## Fe7Al(411) slab [Im-3m, cubic]
r²SCAN results
E_surf: 2.6 J m⁻²

## Tb5As4S [I4/m, tetragonal]
phonons alone in r2SCAN, at 300 K results
electron mean free path λ at room temperature (r2SCAN): 16.3 nm

## Th2(CN2)N2 [P-3m1]
HSE results
total magnetic moment per atom: 0.0 μB/atom

## MgHgSi2As4 [I-4, tetragonal]
r²SCAN results
ε_∞ (r2SCAN): 11.53

## Li2BaPt [R3m, rhombohedral]
r²SCAN results
V/N: 25 Å^3/atom

## Ca3Mo2O7 [Cmc21, orthorhombic], element: O
harmonic phonons (r2SCAN, with PBEsol+U's Born charges) results
r2SCAN-calculated lowest optical vibrational frequency at Γ (minus sign for imaginary modes): 94 cm-1
r2SCAN frequency of the highest-lying Γ phonon before the LO-TO correction: 690 cm-1
lowest cell-doubling phonon frequency (r2SCAN, negative if imaginary): 57 cm-1
frequency of the most unstable phonon mode from r2SCAN (negative, or 0 if all modes are stable): 0 cm-1
phonon cutoff frequency from r2SCAN: 734 cm-1
centre of gravity of the r²SCAN vibrational density of states: 324 cm-1

## CaCdSn [P-62m, hexagonal]
r²SCAN results
light transmittance τ_v of a layer of thickness 10 nm under daylight illumination: 15 %
Q_LSP (−ε′/ε″) at 300 nm: 0.9162
reflectance at 300 nm: 62 %
reflectance difference between polarizations at 300 nm: 9 points

## zircon-type gadolinium arsenate
HSE results
V/N: 14 Å^3/atom

## disodium cyanamide [I4/mmm, tetragonal]
r²SCAN results
highest zone-centre vibrational wavenumber excluding the longitudinal-optical (LO) shift: 1998 cm-1
wavenumber of the most intense Raman band in the 700–1400 cm⁻¹ region: 1280 cm-1
absolute Raman efficiency of the dominant line in the 700–1400 cm⁻¹ window: 64.0 10⁻⁹ per cm and steradian
area of the most intense Raman band in the 700–1400 cm⁻¹ range as a percentage of the full-spectrum area: 47 %
differential Raman cross-section per unit volume summed over all non-LO lines between 700 and 1400 cm⁻¹: 64.0 10⁻⁹ per cm and steradian

## rhombohedral iron(III) fluoride
r2SCAN+rVV10 results
total magnetic moment per atom: 0.0 μB/atom

## K3NdSb2O6 [P-3, trigonal], temperature: 300
HSE results
κ_ph at room temperature along the most thermally conductive direction, from the BTE at the HSE06 level: 1.27 W m⁻¹ K⁻¹
average lattice thermal conductivity without isotope scattering at room temperature from the Boltzmann transport equation using HSE06: 1.08 W m⁻¹ K⁻¹
Γ_4ph/Γ_total of heat-carrying modes (300 K, BTE, HSE06): 26.4 %
mean free path above which phonons carry half of the heat at room temperature (Boltzmann transport, HSE06): 5.7 nm
lattice thermal conductivity along the a axis at room temperature from the Boltzmann transport equation with HSE06: 1.27 W m⁻¹ K⁻¹
κ_L along b at room temperature (BTE, HSE06): 1.27 W m⁻¹ K⁻¹

## BaPb2Bi2 [I4/mmm, tetragonal]
r2SCAN+rVV10 results
plasma frequency ω_p along a: 3.56 eV
plasma frequency for light polarized along b: 3.56 eV
intraband plasma frequency for c-axis polarisation: 5.01 eV
maximum directional plasma frequency ω_p,max: 5.01 eV